Calculated properties

bare Ir(111), C atom (bonded to 3 H and C; one of 9 alike) of intact adsorbed Ta(NtBu)(NEt2)3, coverage 0.63 per nm² by r²SCAN ΔSCF on r²SCAN+rVV10 geometries (remark: its lab check passed, but had no case like this; a charge-transfer final state, so the main line may lie higher) -> C 1s binding energy (referenced to the Fermi level, calibrated to one measured line) 284.75 eV
pristine β-Si<sub>3</sub>N<sub>4</sub>(0001), C atom (bonded to 3 H and Si; C-Si 1.85 Å; one of 5 alike) of intact adsorbed SiMe3(NHSiMe3), adsorption density 0.67 nm⁻² by HSE06 ΔSCF on r²SCAN+rVV10 geometries (remark: its lab check passed, but had no case like this; the surface is metastable, as it has a lower form; at best metastable, as a reacted form is lower) -> C 1s core-level binding energy (CLBE, from the surface's pre-adsorption vacuum level, aligned to one measured peak) 290.26 eV
surface-hydroxylated m-HfO<sub>2</sub>(-111) (2.3 OH_t and 2.3 OH_br per nm²), C atom (in C4H12N2Sb; bonded to 3 H and N; 1.2 Å above the adsorbate-free surface's top heavy atom) of the adsorbed product of the step O-H* + Sb(NMe2)3 → O-Sb(NMe2)2* + HNMe2, adsorption density 0.76 nm⁻² by r²SCAN ΔSCF on r²SCAN+rVV10 geometries (remark: its lab check passed, but had no case like this; the product may have lower forms; less sure, as electrons probably drifted into a level that the hole pulls down) -> C 1s core-level binding energy (CLBE, from the surface's pre-adsorption vacuum level, aligned to one measured peak) 290.42 eV
trimethylsilylated α-cristobalite SiO<sub>2</sub>(101) (2.4 OSiMe3/nm², 2.4 OH/nm²), surface C atom (bonded to 3 H, and to C of the adsorbate; 1.0 Å below the adsorbate-free surface's top heavy atom) beside reacted CH2 (turned into C2H5 (with CH3 from the slab, on Si)), adsorption density 0.61 nm⁻² by HSE06 ΔSCF on r²SCAN+rVV10 geometries (remark: its lab check passed, but had no case like this; one of several forms of this termination; other products may be lower) -> C 1s core-level binding energy (CLBE, from the surface's pre-adsorption vacuum level, aligned to one measured peak) 289.41 eV
non-crystalline Al<sub>2</sub>O<sub>3</sub> carrying 7.2 OH per nm² of surface, C atom (bonded to 3 C and Hf; one of 2 alike) of intact adsorbed Hf(MeCp)2Me(OMe), adsorption density 0.45 nm⁻² by PBEsol ΔSCF on r²SCAN+rVV10 geometries (remark: its lab check passed, but had no case like this; one small patch, and a learned potential made the glass; the surface is metastable, as it has a lower form; a bond of the surface opens) -> C 1s core-level binding energy (CLBE, from the surface's pre-adsorption vacuum level, aligned to one measured peak) 289.66 eV
bare Cu(111) slab, C atom (in C2H6In; bonded to 3 H and In; one of 2 alike) of the adsorbed product of the step InMe3 → InMe2* + Me*, adsorption density 1.14 nm⁻² by RPBE ΔSCF on r²SCAN+rVV10 geometries (remark: its lab check passed, but had no case like this; the product may have lower forms) -> C 1s binding energy (referenced to the Fermi level, calibrated to one measured line) 283.15 eV
chlorinated rutile TiO2(110), with 2.6 terminal Cl and 2.6 bridging Cl per nm², C atom (bonded to 3 H and C) of intact adsorbed EtSH, adsorption density 0.87 nm⁻² by PBEsol ΔSCF on r²SCAN+rVV10 geometries (remark: its lab check passed, but had no case like this) -> C 1s core-level binding energy (CLBE, from the surface's pre-adsorption vacuum level, aligned to one measured peak) 290.59 eV
clean monoclinic ZrO<sub>2</sub>(001) surface, C atom (in C5H7O2; bonded to H and 2 C) of reacted acetylacetone (enol) (split into C5H7O2 (on Zr) and H (on O)), adsorption density 0.93 nm⁻² by HSE06 ΔSCF on r²SCAN+rVV10 geometries (remark: its lab check passed, but had no case like this; the surface is metastable, as it has a lower form; other products may be lower) -> C 1s core-level binding energy (CLBE, from the surface's pre-adsorption vacuum level, aligned to one measured peak) 290.36 eV
fluorinated w-ZnO(10-10), 11.9 F nm⁻², C atom (bonded to 3 F and C; one of 2 alike) of intact adsorbed hexafluoroacetylacetone (enol), adsorption density 0.75 nm⁻² by r²SCAN ΔSCF on r²SCAN+rVV10 geometries (remark: its lab check passed, but had no case like this; the surface is metastable, as it has a lower form; at best metastable, as a reacted form is lower; a bond of the surface opens) -> C 1s core-level binding energy (CLBE, from the surface's pre-adsorption vacuum level, aligned to one measured peak) 298.99 eV
unpassivated germanium (100) in the p(2×2) tilted-dimer structure, C atom (bonded to 3 H and Al; one of 2 alike) of intact adsorbed AlMe2(OiPr), adsorption density 0.78 nm⁻² by PBEsol ΔSCF on r²SCAN+rVV10 geometries (remark: its lab check passed, but had no case like this) -> C 1s core-level binding energy (CLBE, from the surface's pre-adsorption vacuum level, aligned to one measured peak) 288.03 eV
Ru(0001) with a quarter monolayer of atomic oxygen adsorbed at hcp hollows in a (2×2) arrangement, C atom (in a molecule with no bond to the surface; bonded to 3 H and Si; 3.2 Å above the adsorbate-free surface's top heavy atom; one of 2 alike) of intact adsorbed SiMe3(OMe), adsorption density 0.99 nm⁻² by PBEsol ΔSCF on r²SCAN+rVV10 geometries (remark: its lab check passed, but had no case like this; the hole is probably overscreened in this small cell) -> C 1s binding energy (referenced to the Fermi level, calibrated to one measured line) 284.47 eV
Si(100)-(2×1):H,OH with one of each on every dimer and all OH along the same edge of the row, C atom (in a molecule with no bond to the surface; bonded to H, C and N; C-C 1.37 Å, C-N 1.37 Å) of intact adsorbed imidazole, adsorption density 0.85 nm⁻² by PBEsol ΔSCF on r²SCAN+rVV10 geometries (remark: the surface is metastable, as it has a lower form) -> C 1s core-level binding energy (CLBE, from the surface's pre-adsorption vacuum level, aligned to one measured peak) 291.04 eV